Calculated properties

Q: What does r²SCAN+D3(BJ) give for As4Se3 [R-3m] (at 3 GPa)?
A: The volume per atom is 21.3 Å³ per atom.

Task: estimate the DFT-HSE06 result for Rh2RuTa [P4/mmm].
Answer: electronic density of states near the Fermi level (within about 0.2 eV) 0.472 states/eV per atom, average Fermi velocity 6.544 10⁵ m/s, Voigt–Reuss–Hill shear modulus 179.3 GPa, Hill-averaged Young's modulus 449.1 GPa, elastic stiffness constant C11 461.4 GPa and elastic stiffness constant C12 251.2 GPa

Task: estimate the SCAN+rVV10 result for MgZnO2 [P4/mmm] (+0.5% uniaxial strain along [110]).
Answer: volume per atom 9.4 Å³ per atom

Q: What does SevenNet-0+D3(BJ) (machine-learned potential) give for STeW [R3m] ((0001) plane strained biaxially by +1%)?
A: The volume per atom is 20.4 Å³ per atom.

Q: What does PET-OMat-S (machine-learned potential) give for LiPSr [R-3m]?
A: The Voigt–Reuss–Hill shear modulus is 14.94 GPa, the Hill-averaged Young's modulus is 38.99 GPa, the elastic stiffness constant C11 is 61.58 GPa, the elastic stiffness constant C12 is 16.56 GPa, the elastic stiffness constant C13 is 18.78 GPa and the elastic stiffness constant C33 is 68.31 GPa.

Task: estimate the DFT-PBEsol result for ordered Al1.5Ga0.5CO [Fmm2] (-0.8% strain applied along the [010] axis) (remark: doubtful).
Answer: orientationally averaged electronic relative permittivity ε_r,∞ 5.806 and mean long-wavelength refractive index 2.410

Task: estimate the RS-DDH result for Cl3Mg3P [Pm].
Answer: theoretical band gap E_g 4.00 eV

Task: estimate the MACE-MPA-0+D3(BJ) (machine-learned potential) result for LiTe2Y [I41/amd] (remark: without LO-TO splitting).
Answer: highest optical phonon frequency at Γ 167 1/cm

Task: estimate the DFT-r2SCAN result for ordered Sr0.5Ca0.5AgP [P-3m1].
Answer: volume per atom 22.1 Å³ per atom

Q: What does PBEsol+D3(BJ) give for Ga4N3P [Pm] (remark: doubtful: it includes the strain energy of another functional's geometry)?
A: The formation energy from the elements is -0.35 eV per atom.

Task: estimate the DFT-PBEsol result for SrTi2Ir3 [P4/mmm] (on the lattice of LaTi2Ir3).
Answer: electronic density of states near the Fermi level (within about 0.2 eV) 0.616 states/eV per atom

Task: estimate the DFT-PBEsol result for B2BiFeO6 [R-3] (using the YFeB2O6 cell parameters).
Answer: maximum spin magnetic moment on a single atom 3.930 Bohr magnetons